Co2FeSi in Fm-3m, cubic, point defect Zn(Si), 1 in 8
functional: PBEsol+DMFT
max. long-lived d moment (PM state): 2.521 μ_B
max. instantaneous d moment: 2.730 μ_B

HfMoO4 in I41/amd, tetragonal, (110) surface plane, 7.0 Å film
functional: PBEsol+DMFT
max. long-lived d moment (PM state): 1.848 μ_B
max. instantaneous d moment: 2.180 μ_B

PtNi2Te3Se2S in P1, triclinic
functional: PBEsol+DMFT
max. long-lived d moment (PM state): 0.086 μ_B
max. instantaneous d moment: 1.048 μ_B
mass enhancement m*/m: 1.129

Ni2AgIn2, (0001) film, about 10 Å thick (on the ordered crystal's own axes), with Al for the outermost In
functional: PBEsol+DMFT
max. long-lived d moment (PM state): 0.062 μ_B
max. instantaneous d moment: 0.945 μ_B
mass enhancement m*/m: 1.212

HfV6P4 in P-6m2, hexagonal
functional: PBEsol+DMFT
max. long-lived d moment (PM state): 0.315 μ_B
max. instantaneous d moment: 1.857 μ_B

Ni4Al, film, in (001) orientation,, about 7 Å thick, with In for the outermost Al
functional: PBEsol+DMFT
max. long-lived d moment (PM state): 0.295 μ_B
max. instantaneous d moment: 1.004 μ_B
mass enhancement m*/m: 2.045

Ba3RuCu2O9 in P-3m1, trigonal, point defect Vac(O) (q = 0) (next to 1 Cu and 1 Ru), 30-atom cell
functional: PBEsol+DMFT
max. long-lived d moment (PM state): 1.892 μ_B
max. instantaneous d moment: 2.344 μ_B

MnFeRh4Al2 in P4/mmm, tetragonal, point defect Vac(Al) (q = 0) (site 1 of 2), 32-atom cell
functional: PBEsol+DMFT
max. long-lived d moment (PM state): 3.852 μ_B
max. instantaneous d moment: 3.977 μ_B

MnFe5Ge3 in P-31m, trigonal, point defect Ti(Mn) (8-fold site), 1 in 4
functional: PBEsol+DMFT
max. long-lived d moment (PM state): 2.820 μ_B
max. instantaneous d moment: 3.131 μ_B

HfTaV2S8 in P2/m, monoclinic, 2D sheet, 1 layer
functional: PBEsol+DMFT
max. long-lived d moment (PM state): 1.161 μ_B
max. instantaneous d moment: 2.021 μ_B
mass enhancement m*/m: 2.086

RhCo2 in P4/nmm
functional: PBEsol+DMFT
max. long-lived d moment (PM state): 0.897 μ_B
max. instantaneous d moment: 1.656 μ_B
mass enhancement m*/m: 2.285

Fe8Pt in I4/mmm, tetragonal
functional: PBEsol+DMFT
max. long-lived d moment (PM state): 1.972 μ_B
max. instantaneous d moment: 2.439 μ_B

NiCuSn2 in P-3m1, trigonal, point defect In(Sn), 1 in 18
functional: PBEsol+DMFT
max. long-lived d moment (PM state): 0.049 μ_B
max. instantaneous d moment: 0.947 μ_B

Rb2MnBr4 in I4/mmm, tetragonal, point defect Se(Br) (next to 1 Mn), 1 in 16
functional: PBEsol+DMFT
max. long-lived d moment (PM state): 4.849 μ_B
max. instantaneous d moment: 4.864 μ_B

Nb2Fe in I4/mmm, tetragonal, (100) surface plane, 6.2 Å film
functional: PBEsol+DMFT
max. long-lived d moment (PM state): 1.842 μ_B
max. instantaneous d moment: 2.390 μ_B
mass enhancement m*/m: 2.454

L12 VPd3, (111) surface plane, 8.9 Å film
functional: PBEsol+DMFT
max. long-lived d moment (PM state): 2.543 μ_B
max. instantaneous d moment: 2.897 μ_B

FeInGaO4 in Imma, neutral Ga-on-Fe antisite, 28-atom cell
functional: PBEsol+DMFT
max. long-lived d moment (PM state): 3.868 μ_B
max. instantaneous d moment: 3.888 μ_B

Zr3NbO in Pm-3m, cubic
functional: PBEsol+DMFT
max. long-lived d moment (PM state): 0.146 μ_B
max. instantaneous d moment: 1.784 μ_B

Ba2CuO3 in Immm, orthorhombic
functional: PBEsol+DMFT
max. long-lived d moment (PM state): 0.051 μ_B
max. instantaneous d moment: 0.688 μ_B

Nb2NiS4 in P-1, triclinic
functional: PBEsol+DMFT
max. long-lived d moment (PM state): 0.481 μ_B
max. instantaneous d moment: 1.677 μ_B
mass enhancement m*/m: 1.700

CaPtNiGe2 in F222, orthorhombic
functional: PBEsol+DMFT
max. long-lived d moment (PM state): 0.118 μ_B
max. instantaneous d moment: 0.984 μ_B
mass enhancement m*/m: 1.176

SrCo2Sb2 in I4/mmm, tetragonal
functional: PBEsol+DMFT
max. long-lived d moment (PM state): 0.514 μ_B
max. instantaneous d moment: 1.434 μ_B
mass enhancement m*/m: 1.881

Ni3PtS4 in Fmmm, orthorhombic
functional: PBEsol+DMFT
max. long-lived d moment (PM state): 0.329 μ_B
max. instantaneous d moment: 1.044 μ_B
mass enhancement m*/m: 1.596

CaCr2HfO6 in R3, rhombohedral, point defect Vac(Cr) (q = 0) (site 2 of 2), 40-atom cell
functional: PBEsol+DMFT
max. long-lived d moment (PM state): 2.907 μ_B
max. instantaneous d moment: 3.057 μ_B